First-principles data

RhIn₃ (space group P4₂/mnm, no. 136), face: (1 1 1) by DFT (r2SCAN) (remark: on (111)) -> potential of zero charge (r2SCAN) -0.51 V, double-layer capacitance (r2SCAN) 18.8 μF/cm²
Pd3Tl2S2 (space group R-3m) by DFT (r2SCAN) (remark: on (0001)) -> potential of zero charge (r2SCAN) -0.15 V, double-layer capacitance (r2SCAN) 13.9 μF/cm²
BiIn3Se2 (space group I4/mmm), face: (1 1 0) by DFT (r2SCAN) (remark: on (110)) -> potential of zero charge (r2SCAN) -0.55 V, double-layer capacitance (r2SCAN) 12.5 μF/cm²